r2SCAN meta-GGA predicts that neutral V_{Te} (next to 4 Sc) in monoclinic Cu2Sc3CsTe6 in C2/m, monoclinic (36-atom supercell) (remark: doubtful: the moment doesn't fit the electron count, so bands are partly filled on this k-mesh) has a total spin magnetic moment of the cell of 1.241 μB and a maximum local spin moment of 0.142 μB.

PBEsol+D3(BJ) gives a neutral Li interstitial in LiF in Fm-3m (32-atom cell) a total spin magnetic moment of the cell of 1 μB and a maximum local spin moment of 0.068 μB.

DFT (PBEsol) gives Al substituting for Cu in RaCuB2O5 in C2 (12.5% Al) a total spin magnetic moment of the cell of 6 μB and a maximum local spin moment of 0.563 μB.

revTPSS gives a neutral Li vacancy in KLiSO4 in P63 (42-atom cell) a total spin magnetic moment of the cell of 1 μB and a maximum local spin moment of 0.084 μB.

CAM-B3LYP predicts that Zn_{Ga} (next to 2 As and 2 Bi) in monoclinic Ga4As3Bi in C2, monoclinic (1-in-24 replacement) has a total spin magnetic moment of the cell of 1 μB and a maximum local spin moment of 0.043 μB.

r²SCAN+rVV10 predicts that La_{V} in L12 Pd3V (1-in-8 replacement) (remark: doubtful) has a total spin magnetic moment of the cell of 10.27 μB.

EV93 predicts that I_{Se} in a sheet of VSe2 (1-in-24 replacement) has a total spin magnetic moment of the cell of 11 μB and a maximum local spin moment of 0.936 μB.

HSE12s gives Er_{Cd} in cubic CdO in Fm-3m, cubic (1-in-16 replacement) a total spin magnetic moment of the cell of 3.006 μB and a maximum local spin moment of 3.045 μB.

HSE06 hybrid DFT predicts that Bi substituting for Sn in Sr4HgSn2 in R-3m (1 in 8) (remark: doubtful) has a total spin magnetic moment of the cell of 1 μB.

PBEsol+SOC predicts that Sn_{Ni} in spinel Ni2GeO4 (25% Sn-doped) (remark: doubtful: the moment doesn't fit the electron count, so bands are partly filled on this k-mesh) has a total spin magnetic moment of the cell of 4.474 μB, a maximum local spin moment of 1.315 μB and a maximum absolute m_orb over all atomic sites of 0.124 μB.

r²SCAN+D3(BJ)-ATM gives neutral V_{As} in rhombohedral Al4InP4As in R3m, rhombohedral (40-atom supercell) (remark: doubtful: the moment doesn't fit the electron count, so bands are partly filled on this k-mesh) a total spin magnetic moment of the cell of 0.778 μB and a maximum local spin moment of 0.077 μB.

r²SCAN+D3(BJ) gives Cd_{Al} in trigonal SnAlO3 in P-31m, trigonal (1-in-6 replacement) a total spin magnetic moment of the cell of 1 μB and a maximum local spin moment of 0.135 μB.

rVV10 gives Cd_{In} in trigonal Ga5InS6 in P3m1, trigonal (1-in-4 replacement) (remark: doubtful) a total spin magnetic moment of the cell of 0.331 μB and a maximum local spin moment of 0.023 μB.

DFT (PBEsol) predicts that Eu_{La} in tetragonal MnLa2BaS5 in I4/mcm, tetragonal (1-in-8 replacement) (remark: not the ground state) has a total spin magnetic moment of the cell of 26 μB and a maximum local spin moment of 6.606 μB.

HSEsol predicts that Be substituting for Fe (site 1 of 2) in Fe3O4 in Amm2 (1 in 18) has a total spin magnetic moment of the cell of 4 μB and a maximum local spin moment of 4.108 μB.

DFT (PBEsol) gives neutral V_{Ga} (site 1 of 6) in trigonal Ga6N4PAs in P3m1, trigonal (36-atom supercell) (remark: doubtful: the moment doesn't fit the electron count, so bands are partly filled on this k-mesh) a total spin magnetic moment of the cell of 1.291 μB and a maximum local spin moment of 0.282 μB.

DFT (PBEsol) predicts that neutral Vac_{Sc} (site 2 of 2) in rhombohedral VTiSc2O6 in R3, rhombohedral (40-atom supercell) (remark: not the ground state) has a total spin magnetic moment of the cell of 9 μB and a maximum local spin moment of 1.473 μB.

DFT (PBEsol) predicts that Mn_{Hg} in zinc-blende HgTe (1-in-16 replacement) has a total spin magnetic moment of the cell of 4.926 μB and a maximum local spin moment of 4.175 μB.

DFT-LDA gives neutral V_{Au} (next to 3 As) in hexagonal Au2Sr2PAs in P-6m2, hexagonal (24-atom supercell) (remark: doubtful) a total spin magnetic moment of the cell of 0.272 μB and a maximum local spin moment of 0.041 μB.

vdW-DF-cx gives Ir_{Co} in orthorhombic Co2RhRb2S4 in Fmmm, orthorhombic (1-in-8 replacement) a total spin magnetic moment of the cell of 11.95 μB and a maximum local spin moment of 1.099 μB.

DFT (PBEsol) gives neutral V_{P} (site 4 of 5) in monoclinic Al3GaInP5 in Cm, monoclinic (30-atom supercell) (remark: doubtful: the moment doesn't fit the electron count, so bands are partly filled on this k-mesh) a total spin magnetic moment of the cell of 0.876 μB and a maximum local spin moment of 0.053 μB.

r²SCAN+rVV10 predicts that Ge_{Sb} in monoclinic SbFeO2F2 in C2/c, monoclinic (1-in-6 replacement) (remark: doubtful) has a total spin magnetic moment of the cell of 0.024 μB and a maximum local spin moment of 4.084 μB.

r²SCAN+D3(BJ)-ATM predicts that neutral V_{In} (site 7 of 7) in monoclinic AlIn7P4As4 in Pm, monoclinic (32-atom supercell) (remark: doubtful: the moment doesn't fit the electron count, so bands are partly filled on this k-mesh) has a total spin magnetic moment of the cell of 1.556 μB and a maximum local spin moment of 0.342 μB.

EV93 predicts that a neutral Mg vacancy in RbMgSb in P4/nmm (48-atom cell) has a total spin magnetic moment of the cell of 1.971 μB and a maximum local spin moment of 0.132 μB.

r2SCAN meta-GGA gives a neutral Mn-on-Ti antisite in Ba3Ti2MnO9 in P-3m1 (45-atom cell) a total spin magnetic moment of the cell of 12 μB and a maximum local spin moment of 2.554 μB.

r2SCAN meta-GGA gives O substituting for H in a sheet of LuHCl (1 in 8) (remark: doubtful: the moment doesn't fit the electron count, so bands are partly filled on this k-mesh) a total spin magnetic moment of the cell of 0.556 μB and a maximum local spin moment of 0.030 μB.

r2SCAN meta-GGA gives V substituting for Ti (site 2 of 2) in Bi2Ti4O11 in C2/m (1 in 8) a total spin magnetic moment of the cell of 0.999 μB and a maximum local spin moment of 0.896 μB.

WC predicts that neutral V_{Sb} in tetragonal NaK2SbO4 in I-4, tetragonal (32-atom supercell) has a total spin magnetic moment of the cell of 5 μB and a maximum local spin moment of 1.220 μB.

DFT (PBEsol) predicts that neutral He_{i} in tetragonal FeNaCs2Br6 in I4/mmm, tetragonal (30-atom supercell) (remark: not the ground state) has a total spin magnetic moment of the cell of 15 μB and a maximum local spin moment of 3.839 μB.

DFT-LDA predicts that neutral Mn_{Bi} (site 2 of 2) in rhombohedral Bi2MnGeS6 in R3, rhombohedral (30-atom supercell) (remark: not the ground state; doubtful: the moment doesn't fit the electron count, so bands are partly filled on this k-mesh) has a total spin magnetic moment of the cell of 14.22 μB and a maximum local spin moment of 3.809 μB.

WC predicts that neutral H_{i} in rhombohedral BiInTl2Br6 in R3, rhombohedral (30-atom supercell) has a total spin magnetic moment of the cell of 1 μB and a maximum local spin moment of 0.405 μB.

r2SCAN meta-GGA predicts that Rh_{Ni} in rhombohedral NiBa3O4 in R-3c, rhombohedral (1-in-4 replacement) has a total spin magnetic moment of the cell of 7 μB and a maximum local spin moment of 1.401 μB.